Computed values

formula & system & method & E_vac − E_VBM [eV] & measured \\
\hline
zinc-blende HgTe(110) surface & 7.1-Å-thick slab & HSE06 & 5.41 & HgTe (F-43m): ionisation energy 5.5 eV (photoelectric threshold) \\